formula  system  theory  remark  overall reaction energy per atom removed [eV]
fluorinated hexagonal wurtzite (P6_3mc) ZnO(10$\bar{1}$0) with 11.9 F/nm²  reaction Zn* + 2 F* + 2 SiH4(g) → Zn vacancy + ZnH2(g) + 2 SiH3F(g) at a top Zn atom (originally bonded to 4 F and 1 O), 1.34 nm² supercell  rev-vdW-DF2//r²SCAN+rVV10  r2SCAN+rVV10 missed its lab check on which materials etch; the surface is metastable, as it has a lower form  1.00